Computed values

Formula & Space group & System & Method & Remark & Result \\
\hline
(021)-oriented CoKNi2O4 surface & Cmmm & - & DFT (r2SCAN) & on (021), next to Ni and O & energy of H2's fragments side by side in r2SCAN -0.10 eV \\
hafnium(IV) sulfide & Fd-3m & - & G₀W₀@r2SCAN (with r2SCAN's spin-orbit coupling added) & - & calculated least direct gap by G0W0 with spin-orbit coupling 1.68 eV; calculated excess of the least direct gap over the band gap by G0W0 with spin-orbit coupling 0.00 eV \\
(21-30)-oriented C6GeSi5 surface & P31m & - & r2SCAN+rVV10 & - & surface energy 2.9 J/m² \\
Ra3Ge2Si2Se & I4cm & - & r2SCAN+rVV10 & - & density 6.03 g/cm³; energy above competing phases -13 meV/atom; cohesive energy 4.12 eV/atom \\
CsIn2Te4 & P-1 & - & r2SCAN+rVV10 & - & energy above competing phases 59 meV/atom \\
Cs2C2O4 & Pbam & (211) surface & r2SCAN+rVV10 & - & surface energy 0.3 J/m² \\
Ca5Ge3O11 & C2/m & - & hybrid DFT (HSE06) & - & calculated least direct gap 5.19 eV; calculated band gap with spin-orbit coupling 5.19 eV; density 3.76 g/cm³; energy above competing phases 17 meV/atom \\
Al2B2HN2O10PSi2 & P1 & - & DFT (r2SCAN) & - & formation energy -2.5 eV per atom \\
(100)-oriented C8Hf5U3 surface & C2/m & - & DFT-PBEsol & - & work function 3.0 eV \\
BiRu3Sb5 & Pc & - & r2SCAN+rVV10 & - & calculated band gap 0.1 eV \\
Cu6InO8 & Fm-3m & - & DFT (r2SCAN) & - & volume 13 Å³ per atom \\
Cs4O5Te & I4 & - & r2SCAN+rVV10 & - & magnetic moment 0.0 μB per atom \\
Be2N2Zn & P-3m1 & - & DFT (r2SCAN) & - & formation energy -0.7 eV per atom \\
As2CdMg2 & P63mc & - & DFT (r2SCAN) & - & density 4.23 g/cm³; energy above competing phases 32 meV/atom; cohesive energy 2.60 eV/atom \\
(011)-oriented NiPdW surface & Pmmn & spin polarization neglected & DFT (r2SCAN) & - & work function 4.9 eV \\
C24Hf20KSe4Ta6 & P2/m & - & DFT (r2SCAN) & - & density 11.71 g/cm³; energy above competing phases 42 meV/atom; cohesive energy 7.76 eV/atom; states at Fermi level 0.18 per eV per atom \\